First-principles data

HgCdTe2 (space group P-4m2, no. 115), Cd vacancy (V_Cd) diffusion, ion charge: 2, path: the easiest that leads in all three directions; r2SCAN+rVV10 on a learned potential's paths; Em (3D, own sublattice only) 1.08 eV
GaAlSb2 (space group P-4m2, no. 115), Al vacancy (V_Al) diffusion, ion charge: 3, path: the easiest that leads in all three directions; r2SCAN+rVV10 on a learned potential's paths; Em (3D, own sublattice only) 2.83 eV